First-principles data

Compound & Space group & System & Functional & Remark & Result \\
\hline
NH3-mediated Si–Ge bond hydrolysis in SiH(GeH3)2–GeH3 (SiGe cluster model) in water & - & 3 further explicit waters, etchant at 1 mol/L, direct path with no adduct & ωB97M-V/SMD//B3LYP-D4 & this method missed its lab check; the change with temperature is unreliable; ωB97M-V's barriers for Ge and SiGe are far above those from measured etch rates & free energy of activation ΔG_act (80 °C, max. rise from reactants or any prior minimum) 89.4 kJ mol⁻¹; log10 of the Eyring rate constant per bond (s⁻¹) at 80 °C and 1 M etchant -0.4 \\
α-cristobalite SiO2(101) with 4.9 single silanols per nm² & - & reaction O-In(acac)2* + H2O → O-In(OH)(acac)* + Hacac (co-reactant's ligand exchange; following O-H* + In(acac)3 → O-In(acac)2* + Hacac; the grafted In is bonded to one O and one OH of the surface), 1.63 nm² cell & transition-state theory on r2SCAN+rVV10 & this method missed its lab check on barriers; a higher saddle may lie on the way; a lower path may exist; the products lie above the transition state & log10 of the number of barrier crossings per second per free site from the gas at 1 Torr and 200 °C 1.0; log10 of the number of barrier crossings per second per free site from the gas at 1 Torr and 300 °C 1.0; log10 of the number of barrier crossings per second per free site from the gas at 1 Torr and 400 °C 1.1; log_10 k(100 °C) for barrier crossing by the adsorbed reactant (k in s⁻¹) 0.3; log_10 k(200 °C) for barrier crossing by the adsorbed reactant (k in s⁻¹) 2.9; log_10 k(300 °C) for barrier crossing by the adsorbed reactant (k in s⁻¹) 4.6 \\
O-vacancy–F complex near the interface of HfO2 on SiO2 on Si(001) & - & 0.1 Å into the amorphous SiO2 from interface 1, the upper (001) face of Si against SiO2 & HISS & one site in one model; not checked against measurements & fluorine binding energy (positive when bound, relative to the free atom) for a charge-conserving reaction at q = 0 3.82 eV; fluorine binding energy (positive when bound, relative to the free atom) for a charge-conserving reaction at q = -1 6.11 eV; energy required to remove F as a free atom with EF at the top of the Si valence band 4.99 eV; binding energy relative to an isolated F atom with the Fermi level at Si midgap (positive = bound) 4.28 eV; F detachment energy to a free atom (electron chemical potential at the Si conduction band bottom, positive if bound) 4.03 eV \\
Cl adatom on PF3-precovered (4.0 per nm²), Si-terminated tetragonal MoSi2(112) & - & 1.24 nm² cell & rev-vdW-DF2 & the surface itself rearranges; the layer rearranges into a lower form than its reference; an adsorbed state may be short-lived; the layer has a lower arrangement that the search missed; the search may have missed a lower arrangement of the layer & q_Bader(ads) -0.72 e; work-function difference between the surface with and without the adsorbate -0.05 eV; highest-frequency harmonic mode of the adsorbate 311 cm⁻¹ \\
vacancy-compensated Tm-doped Hf0.5Zr0.5O2 (monoclinic, P21/c) with 12.5% Tm on cation sites and 3.12% vacancies on O sites & - & stress-free, one quasi-random Hf14Zr14Tm4O62 cell & r2SCAN+rVV10 & - & average transverse effective charge Z*T of Tm 3.88 e; average transverse effective charge Z*T of Hf 5.11 e; average transverse effective charge Z*T of Zr 5.18 e; average transverse effective charge Z*T of O -2.57 e \\
Bi_Ta substitutional defect in amorphous Ta50C25N25 & - & mean over sites & RPBE on r2SCAN geometries & not checked against measurements; a learned potential made the glass & substitution energy with bulk Bi and bulk Ta as reference states 4.49 eV \\
amorphous In-Zn oxide (In:Zn = 1:2) & - & O atom (bonded to 2 In and 2 Zn at 1.87 to 2.17 Å), defect-free, quenched sample 4 & r2SCAN & such values missed their lab check; a learned potential made the glass & nuclear quadrupole coupling constant C_Q of ¹⁷O 0.99 MHz; quadrupole asymmetry parameter η 0.34 \\
wurtzite ZnO(0001) film sandwiched between two Cu(111) electrodes under short-circuit boundary conditions & - & 8 cation planes thick, fcc Cu strained to fit the film, abrupt single-domain model, planes counted from the interface that the polarization points away from & r2SCAN+rVV10 & not checked against measurements & out-of-plane polar displacement of cations relative to anions in cation layer 1 0.64 Å; out-of-plane polar displacement of cations relative to anions in cation layer 2 0.64 Å; out-of-plane polar displacement of cations relative to anions in cation layer 3 0.64 Å; out-of-plane polar displacement of cations relative to anions in cation layer 4 0.64 Å; out-of-plane polar displacement of cations relative to anions in cation layer 5 0.64 Å; out-of-plane polar displacement of cations relative to anions in cation layer 6 0.64 Å \\
Al3Sc & Pm-3m & randomly placed Si atoms on Al sites, 2.9 per 100 lattice sites, or 4% of the Al sites & r2SCAN on PBEsol geometries & - & rough proportion of the projected density of states (PDOS) at the Fermi energy due to scandium 69 %; rough proportion of the projected density of states (PDOS) at the Fermi energy due to aluminum 28 %; rough proportion of the projected density of states (PDOS) at the Fermi energy due to silicon 2 % \\
corundum (aluminium oxide) & - & Ru_{i}, charge +3, spin 1/2, about C1 symmetry, nucleus: O with 3 Al at 1.86 to 2.11 Å and 1 Ru at 1.93 Å, 1.93 Å from the atom with the most spin & r2SCAN on HSE06 geometries & - & e²qQ/h for ¹⁷O -3.30 MHz; net spin within the atom's Voronoi cell 0.068 electrons \\
otherwise clean GaN(10-10) surface with a lone Sc atom in the nearest same-kind top site that isn't bonded to the site & - & reaction CH3* + H* → CH4(g) (recombinative desorption) at two bonded surface atoms (Ga-CH3 and N-H), 1.32 nm² cell & r2SCAN+rVV10 & - & d(C–H) at the TS (bond formed) 1.38 Å; d(Ga–C) at the TS (bond cleaved) 2.26 Å; d(N–H) at the TS (bond cleaved) 1.44 Å; lower limit of the transition-state imaginary frequency 1525 cm⁻¹ \\
CH3CH2OH* dissociation to CH3CH2O* + H* on CH2CHCH2/Rh(111) with 3.0 CH2CHCH2 species/nm² & - & 1.01 nm² cell & harmonic transition-state theory on optB88-vdW//rev-vdW-DF2 & the same calculation in rev-vdW-DF2 missed its lab check on clean surfaces' barriers & log10 of the rate constant of the forward reaction in s⁻¹ at 200 °C 6.3; log10 of the rate constant of the forward reaction in s⁻¹ at 300 °C 7.3; log10 of the rate constant of the forward reaction in s⁻¹ at 400 °C 8.0; log10 of the site-normalized backward rate constant in s⁻¹ at unit coverages, 300 °C 6.6 \\
Si(100)-2×1 saturated with one NH2 and one H per dimer (NH2 groups aligned on one side of the row) & - & band of the skeletal bend at N bonded to two C and Hf (mixed with the skeletal bend at Hf bonded to five N; 3 modes per cell) at the reacting site after the step N-H* + Hf(NEtMe)4 → N-Hf(NEtMe)3* + HNEtMe, 1.2 nm² cell & r2SCAN+rVV10 & the product may have lower forms & relative weight of the specified vibration in the band 44 % \\
the gas-phase dissociative electron attachment e⁻ + MoO2H(iPr-amd) → MoO2(iPr-amd)⁻ + H & - & iPr-amd: N,N'-diisopropylacetamidinato & B2GP-PLYP-D3(BJ)//ωB97X-D3(BJ) & not checked against measurements & thermochemical threshold at 0 K 1.52 eV \\
indium gallium zinc oxide (InGaZnO4) & P2/m & (N_{O} + N_{O}) complex, Ga and Zn ordered in rows, charge -1, spin 1/2, on the O site with 2 Ga and 2 Zn at a mean 2.03 Å and the O site with 2 Ga and 2 Zn at a mean 2.03 Å, about C1 symmetry, nucleus: Ga with 2 N at 1.87 to 1.94 Å and 2 O at 1.90 to 1.98 Å, 1.94 Å from the atom with the most spin & HSE06 & - & ⁶⁹Ga quadrupole coupling constant -40.7 MHz; η 0.76; net spin within the atom's Voronoi cell -0.007 electrons; local s-channel spin population (PAW-sphere projection) -0.006 electrons; atomic p spin population ρp (PAW sphere) -0.010 electrons; d-projected spin magnetization within the atom's PAW sphere 0.004 electrons \\
interstitial O near the a-SiO2/a-InGaZnO4 interface (model 2) & - & 0.4 Å into the amorphous SiO2 from interface 2, bonded to 2 O at charge +2, bonded to 1 Si + 2 Zn at charge -2 & r2SCAN & one site in one model; shallow levels aren't counted; includes a wider rearrangement of the stack; the defect moves or rebonds away from this site & stable charge state at the a-InGaZnO4 VBM 2 e; stable charge state at the CBM of amorphous InGaZnO4 -2 e \\